[LDA] MgV2O6 (magnesium metavanadate) (C2/m): ε(0) = 20
[GGA-PBEsol] HgCdTe2 (11-20) (R3m), 9.2 Å thick film: mean NN distance = 2.767 angstrom, vertical distance between the film's topmost and bottommost nuclei = 7.442 angstrom, smallest interatomic separation = 2.759 angstrom
[HSEsol] TiSiO4 (titanium orthosilicate) (Pmn21): calculated smallest direct gap = 3.128 eV
[GGA-PBEsol] SnGaIn2Ag12 (I4/mmm): formation energy per atom = 0.0 eV per atom
[HSE06@PBE] Al2SeS (P3m1): calculated smallest direct gap = 3.168 eV
[WC] Bi3ScO4S2 (Amm2) (remark: doubtful: it includes the strain energy of another functional's geometry): formation energy per atom = -1.5 eV per atom
[r²SCAN] Pd2CaP2 (I4/mmm), neutral Ca vacancy, vs. pure elements, 25 atoms/cell: E_f = 3.4 eV
[GGA-PBEsol] Pb5Se3Te2 (C2/m), (110) surface, 8.3 Å film: VBM depth below vacuum = 4.7 eV
[GGA-PBE] NbMg14Ca (P-6m2), neutral native Mg interstitial, 48-atom simulation cell: DOS within ~0.4 eV of E_F = 0.512 states/eV per atom
[GGA-PBEsol] Nb2C (P-3m1), N substituting for C, under -1% of biaxial strain in the (0001) plane, 11.1% N: DOS within ~0.4 eV of E_F = 0.464 states/eV per atom
[GGA-PBEsol] RuRh5 (C2/m), (100) surface, 5.7 Å film: DOS within ~0.2 eV of E_F = 1.341 states/eV per atom
[PET-OMAD-S+D3(BJ) (machine-learned potential)] Ga4Se3S (Cm), sheet, thickness of 4 layers: cleaving energy = 0.5 J/m2